Calculated properties

formula & symmetry & theory & remark & highest Γ-point phonon frequency [cm⁻¹] \\
\hline
PbRaLi$_{2}$Se$_{4}$ & I-42m & PET-MAD-S 1.6 (machine-learned potential) & without LO-TO splitting & 267 \\